Crystal & Space group & Case & Method & Remark & Result \\
\hline
Sr5Ge2N6 & C2/c & - & the study of doping limits (r²SCAN, against HSE06's band edges) & - & p-type doping limit above the valence-band top 0.93 eV \\
In8Si7O24(AsO4) & Cm & - & B3LYP & - & net magnetic moment 0.00 μB per atom \\
alpha-Zn3V2O8 & - & - & derived from HSE06, and from the study of self-trapping (r²SCAN, with the carrier's self-interaction removed), with any spin-orbit correction & - & calculated band gap, with any spin-orbit shift, less the depth of the self-trapped hole's level 3.78 eV \\
CaY2O4 & Fd-3m & point defect Ho_{i} & the study of a defect (r²SCAN, against HSE06's band edges) & - & defect's formation energy in mid-gap, under the growth that favours it -2.28 eV; interstitial's formation energy in mid-gap, from its element -2.49 eV \\
ZrSn2 (10-10) & P6_222 & - & DFT (r2SCAN) & - & surface energy 1.17 J/m² \\
CaAgBi & P6_3mc & - & DFT (r2SCAN) & another defect is cheaper & energy of the cheapest swap of two unlike atoms 1.60 eV \\
tri-alpha-PbO2-type ZnTa2O6 & - & - & DFT (r2SCAN) & - & shear modulus 71 GPa; Young's modulus 189 GPa \\
Y7ScPd40Sn8 & I4/mmm & - & DFT (r2SCAN) & - & density 9.75 g/cm³; energy above competing phases 16 meV/atom; cohesive energy 4.69 eV/atom; states at Fermi level 0.16 per eV per atom \\
Rb2Pb2Se3 & C2/c & - & DFT (r2SCAN) & - & shear modulus 8 GPa; Young's modulus 21 GPa \\
LaPd2Al10 & Fmmm & interstitial B & DFT (r2SCAN) & - & binding energy of one added B atom -0.93 eV; volume that one added B atom takes up 8.8 Å³; change of the cell's net moment with one B atom added 0.00 μB \\
Cd2Si(P2O7)2 & C2/c & point defect Bi_{Cd} & the study of a defect in HSE06 (in r²SCAN's lattice) & - & defect's donor level by HSE06, below the conduction-band bottom 1.04 eV; defect's deepest level by HSE06, from the nearer band edge 1.04 eV \\
ScZr4N5 & C2/m & point defect V_{N}⁰, under nitrogen-rich conditions & DFT (r2SCAN) & - & formation energy 3.62 eV \\